Computed values

At the HSE06@PBE level, orthorhombic GeO4Sn in Pmn21, No. 31 (sheared by +1.12% between the [001] and [100] axes) shows a theoretical band gap of 2.37 eV.
According to DFT-PBEsol, monoclinic CoFe4Ni4Pt in Pm, No. 6 has a density of states within about 0.2 eV of the Fermi level of 0.791 states/eV per atom, a spin polarisation near the Fermi level of -52.38 % and a largest spin moment on one atom of 2.778 μB.
According to rigid-ion Morse (force field), tetragonal O6SnSr2Ti in I4/m, No. 87 ((001) plane strained biaxially by +1.2%) (remark: doubtful) has a volume of 12.9 Å³ per atom.
According to AM05, trigonal CdS2Zn in P3m1, No. 156 has a volume of 22.4 Å³ per atom.
According to DFT-PBEsol, monoclinic PtSi4Ti3 in Pm, No. 6 (uniaxial strain ∥ [001]: +2%, transverse dimensions constant) has a density of states within about 0.2 eV of the Fermi level of 0.636 states/eV per atom.
According to DFT-r2SCAN, rhombohedral AlBNP in R3m, No. 160 has a lowest optical phonon at the zone centre (negative if imaginary) of 210.6 cm⁻¹.
According to MACE-MPA-0+D3(BJ) (machine-learned potential), trigonal BiSbTe2 in P3m1, No. 156 ((0001) plane strained biaxially by -3.6%) (remark: without LO-TO splitting) has a highest zone-center phonon frequency of 177 cm⁻¹.
At the PET-MAD-S 1.6 (machine-learned potential) level, rhombohedral HgSe2Zn in R3m, No. 160 ((11-20) plane strained biaxially by +1.6%) shows a volume of 26.6 Å³ per atom.